At the HISS level, a neutral Hf interstitial in Hf2Zr2TaSe10 (space group P-3m1) (45-atom cell) shows an average DOS within approximately ±0.4 eV of the Fermi level of 0.272 states/eV per atom.
At the DFT-r2SCAN level, substitutional Pb on the Rh site (PbRh) in KRhTe2 (space group R-3m) (1 in 7) shows a unit-cell parameter a of 4.154 angstrom, a length of lattice vector c of 23.60 angstrom, a mean distance between the dopant and its 6 nearest neighbours of 3.094 angstrom and a ΔV_atom/V_atom of 4.319 %.
According to GAM, substitutional Ge on the Pd site (GePd) in BPd2 (space group Pnnm) (1 in 16) has an average DOS within approximately ±0.4 eV of the Fermi level of 0.254 states/eV per atom.
According to DFT-PBEsol, the (010) face of B2Ba2MnO6 (space group C2/m) (8.0 Å film) (remark: not the ground state) has a net spin moment of 0.45 Bohr magnetons per atom.
At the DFT-PBEsol level, substitutional Cu on the Co site (CuCo) (6-fold site) in Al5Co2 (space group P63/mmc) (1 in 8) shows an average DOS within approximately ±0.4 eV of the Fermi level of 0.308 states/eV per atom.
At the optB86b-vdW level, a neutral As-on-In antisite defect (AsIn) (site 1 of 3) in Al2As7In5 (space group I-4m2) (28-atom cell, from the pure elements) (remark: doubtful: it includes the strain energy of another functional's geometry) shows a formation energy of 1.57 eV.
According to PET-MAD-S 1.6 (machine-learned potential), the (010) face of BW3 (space group Cmcm) (9.2 Å film) has a specific surface energy of 3.29 J/m2.
According to HISS, Hf substituting for Zr in Zr2AuB2 (space group Cmmm) (1 in 12) has an average DOS within approximately ±0.4 eV of the Fermi level of 0.350 states/eV per atom.
According to DFT-r2SCAN, substitutional Co on the Rh site (CoRh) in IrPtRhY3Zn3 (space group P3) (1 in 6) has a unit-cell parameter a of 7.143 angstrom, a length of lattice vector c of 3.866 angstrom, a mean distance between the dopant and its 9 nearest neighbours of 2.638 angstrom and a ΔV_atom/V_atom of -0.474 %.
At the DFT-PBEsol level, the (11-20) face of CCrTi (space group R3m) (10.3 Å film) shows a specific surface energy of 3.14 J/m2.
At the SCAN+rVV10 level, Al3Sb3Ti10 (space group P-62m) shows an average DOS within approximately ±0.4 eV of the Fermi level of 0.790 states/eV per atom.
At the HSEsol level, the (001) face of Ge2MoO6 (space group C2/c) (10.6 Å film) (remark: doubtful: this k-mesh is coarse for a metal) shows an electron affinity of 4.71 eV.
At the DFT (LDA) level, Al substituting for In (site 2 of 5) in In5GaSe6 (space group P3m1) (1 in 20) (remark: doubtful: it includes the strain energy of another functional's geometry) shows a substitutional energy of -0.48 eV.
According to r²SCAN+SOC, substitutional Au on the Ag site (AuAg) in AgIn2Sc3 (space group P-3m1) (1 in 6) (remark: doubtful: it includes the strain energy of another functional's geometry) has a substitutional energy of -1.04 eV.
At the DFT-PBEsol level, a (0001) film of RuV2 (about 13 Å thick ({111} on the underlying cubic axes), with Cr for the outermost V) shows a ⟨dNN⟩ of 2.433 angstrom, a distance between the outermost atomic planes of 11.63 angstrom and a nearest-neighbour distance from a substitution site to the rest of the slab of 2.234 angstrom.
At the DFT-HSE06 level, the (100) face of GaPd2Y2 (space group P4/mbm) (11.2 Å film) shows an average DOS within approximately ±0.2 eV of the Fermi level of 0.456 states/eV per atom.